Simulation summary

isolated W adatom on W(110) with 0.25 ML of Ir substituted into the surface layer by transition-state theory on PBEsol with r2SCAN+rVV10's prefactor (remark: not checked against measurements; the added element's arrangement is assumed) → single-path hopping rate in the most favorable direction at 25 °C 6.1e-15 s⁻¹, single-path hopping rate in the most favorable direction at 100 °C 1.4e-09 s⁻¹, single-path hopping rate in the most favorable direction at 250 °C 0.0018 s⁻¹, single-path hopping rate in the most favorable direction at 400 °C 4.2 s⁻¹
amorphous-phase Y₂Si₂O₇, one H2O molecule, at one cell's bottleneck, in a ring of 4 Y, 3 Si and 7 O atoms, centred 1.3 Å from the nearest atom of the undisturbed glass, closest contact H to O 1.39 Å, at the transition state by r2SCAN+rVV10 (remark: a learned potential made the glass; bonds of the glass change; for the intact gas, which may also react with the glass; one of the path's saddles is unconfirmed, so the barrier may be too low; a lower path may be missing; the top is approximate, as no saddle converged) → Bader charge q_mol of the molecule -0.04 e, greatest distance between bonded atoms of the molecule 1.034 Å, greatest distance moved by any atom of the glass 1.76 Å, glass strain energy 2.27 eV, residual strain energy after gas removal 0.34 eV
RhCl₃ + SiHCl₃ → Rh(SiCl₃)Cl₂ + HCl (silylation, gas phase) by ωB97M-V//ωB97X-D3(BJ) (remark: not checked against measurements; a ground state's spin is unsure) → activation enthalpy ΔH‡ at 298 K for the singlet pathway from isolated reactants -57.2 kJ mol⁻¹
amorphous Ga-Zn oxide (Ga:Zn = 2:1), O atom (bonded to 2 Ga and 1 Zn; 2.45 Å from the defect) at an O vacancy with one H 2.2 Å away (charge -1; as H on metal; the missing O was bonded to 2 Ga and 1 Zn; the metals nearest to the vacant site are Ga at 1.2 Å, Zn at 1.9 Å, Ga at 2.4 Å, Ga at 2.7 Å and Zn at 3.1 Å) by r2SCAN meta-GGA (remark: such values missed their lab check; a learned potential made the glass; metals trap two of the electrons) → oxygen-17 quadrupolar coupling C_Q 3.96 MHz, quadrupole asymmetry parameter η 0.75
polar orthorhombic hafnium dioxide [No. 29], O self-interstitial neighboring an O self-interstitial, charge +1, spin 1/2, about C1 symmetry, nucleus: O with 1 O at 1.32 Å and 2 Hf at 2.15 to 2.18 Å, part of the defect and with the most spin by HSE06 hybrid DFT (remark: this charge is never the stable one; the electron may be partly the host's own; the sign means little, as η is near 1) → CQ(¹⁷O) 13.0 MHz, η 0.97
AlCl3F adsorbed on Al-terminated Al3Ta(110) precovered with 8.6 F per nm², 1.4 nm² cell by optB88-vdW//rev-vdW-DF2 (remark: the same calculation in rev-vdW-DF2 missed its lab check on clean surfaces; the surface itself rearranges; an adsorbed state may be short-lived) → formation energy referenced to solid Al and gas-phase HCl, HF and H₂ -7.25 eV
intermediate of the gas-phase reaction Hf(CH3O)3Cp + SiH(OSiH3)3 → HfH(CH3O)2Cp + Si(OCH3)(OSiH3)3, singlet, with both the old and the new bonds; second reactant: a molecular model of a hydride; surface modeled: silica by PBE0-D3(BJ)//ωB97X-D3(BJ) (remark: not checked against measurements) → H(298 K) − ΣH(free reactants, 298 K) -19.2 kJ mol⁻¹
amorphous GaZnO_x (Ga/Zn = 5/1), Ga atom (with a share of the trapped electrons; neighbours O at 1.92, 1.95 and 1.96 Å; nearest metal Zn at 2.43 Å; 3.13 Å from the defect) at interstitial H (charge -1; as a hydroxyl; nearest metals Ga at 2.3 Å, Ga at 2.4 Å, Ga at 2.6 Å, Zn at 2.7 Å and Ga at 3.1 Å) by LAK ΔSCF on r2SCAN geometries (remark: not checked against measurements; a learned potential made the glass; metals trap two of the electrons; without the cell's charged background, about 0.2 eV higher per unit of positive charge) → EB(Ga 2p) − ⟨EB(Ga 2p, defect-free film)⟩ -0.55 eV